Calculated properties

1. amorphous In-Ga mixed oxide with a molar In-to-Ga ratio of 2:1, O atom (bonded to 1 In and 2 Ga; 3.11 Å from the defect) at an O vacancy (charge 0; the missing O was bonded to 2 In and 1 Ga; nearest metals Ga at 1.6 Å, In at 1.9 Å, In at 2.6 Å, Ga at 3.1 Å and In at 3.6 Å): LAK on r²SCAN geometries (remark: such values missed their lab check; a learned potential made the glass) nuclear quadrupole coupling constant C_Q of ¹⁷O 4.34 MHz
2. 4H-SiC, complex of a silicon monovacancy and a substitutional boron impurity at the carbon site, at the h site of Si and the k site of C, spin moment 0 μB in charge state +3 and 1 μB in charge state +2: DD-r²SCAN (remark: it has rearranged away from the named sites; the spin is unsure; may be a broken-symmetry spin state; one charge is never the lowest (negative U); such values missed their lab check) structural relaxation energy of the q = +3 state from the atomic positions of the q = +2 state 0.40 eV, dimensionless Huang–Rhys coupling constant S for the defect relaxing in charge state +3 from its charge +2 geometry 6.3, effective harmonic phonon energy of the q = +3 potential energy curve in the +3/+2 configuration coordinate diagram 56 meV, structural relaxation energy of the q = +2 state from the atomic positions of the q = +3 state 0.34 eV, dimensionless Huang–Rhys coupling constant S for the defect relaxing in charge state +2 from its charge +3 geometry 5.5, effective harmonic phonon energy of the q = +2 potential energy curve in the +3/+2 configuration coordinate diagram 53 meV
3. tetragonal Al2 Cu1 (I4/mcm), random substitution of aluminum by molybdenum, defect-to-lattice-site ratio 2.9:100, corresponding to 4% of the aluminum positions: DFT-PBEsol g(E_F), electronic density of states per atom at the Fermi level 0.36 states/(eV atom)
4. (101) surface of α-cristobalite SiO₂ with 4.9 Q³ silanols/nm², band of the Si-O stretch of OH bonded to Si (mixed with the motion of the slab's own bonds; 4 modes per cell) at the reacting site after the step B-O-H* + HfCl4 → B-O-HfCl3* + HCl (earlier: BCl3 binds at O-H and loses Cl as HCl, then H2O replaces the grafted group's Cl with OH, releasing HCl (twice)), slab model with a cell area of 1.6 nm²: DFT-PBEsol (remark: the product may have lower forms) average length of the stretching bonds 1.631 Å